Calculated properties

- amorphous InGaZnO₄ with 6.9 OH/nm², gain peak (mostly the antisymmetric deformation of CH3 bonded to C) in the infrared difference spectrum (after less before, reacting groups only, field normal to the surface, 20 cm-1 line width) of the step O-H* + ZnEt2 → O-ZnEt* + C2H6, 1.2 nm² surface cell: r²SCAN+rVV10 (remark: not checked against measurements; one small patch, and a learned potential made the glass; noisy force constants; the product may have lower forms) infrared intensity gained (per cell, as that of one line of the same height) 1.3 km/mol
- pristine Ru(0001), gain peak (mostly the rock of CH3 bonded to N; the 2nd highest in wavenumber of 3 such) in the infrared difference spectrum (after less before, reacting groups only, field normal to the surface, 20 cm-1 line width) of the step Hf(NMe2)4 → Hf(NMe2)3* + NMe2*, 1.0 nm² surface cell: r²SCAN+rVV10 (remark: not checked against measurements; the product may have lower forms) infrared intensity gained (per cell, as that of one line of the same height) 1.2 km/mol
- H-covered Si(001)-2×1, gain peak (mostly the scissor of BH2 bonded to two Si) in the infrared difference spectrum (after less before, reacting groups only, field normal to the surface, 20 cm-1 line width) of the step BH3(g) + H* → BH2* + H2(g) (at a surface Si atom), 2.4 nm² cell: r²SCAN+rVV10 (remark: not checked against measurements; other bonds also changed, which the equation doesn't show; the product may have lower forms) infrared intensity gained (per cell, as that of one line of the same height) 4.6 km/mol
- α-cristobalite SiO2(101) with 4.9 single silanols per nm², gain peak (mostly the O-H stretch of OH bonded to Hf; the higher in wavenumber of 2 such) in the infrared difference spectrum (after less before, reacting groups only, field normal to the surface, 20 cm-1 line width) of the step O-HfCl(OH)2* + H2O → O-Hf(OH)3* + HCl (earlier: HfCl4 binds at O-H and loses Cl as HCl, then H2O replaces the grafted group's Cl with OH, releasing HCl (twice)), 1.6 nm² cell: r²SCAN+rVV10 (remark: not checked against measurements; the product may have lower forms) infrared intensity gained (per cell, as that of one line of the same height) 100 km/mol
- β-Si₃N₄(0001) surface terminated with 6.0 NH₂ and 6.0 NH per nm², gain peak (mostly the symmetric C-H stretch of CH3 bonded to O) in the infrared difference spectrum (after less before, reacting groups only, field normal to the surface, 20 cm-1 line width) of the step N-H* + Si(nPr)(OMe)3 → N-Si(nPr)(OMe)2* + MeOH, 1.5 nm² surface cell: r²SCAN+rVV10 (remark: not checked against measurements; the product may have lower forms) infrared intensity gained (per cell, as that of one line of the same height) 35 km/mol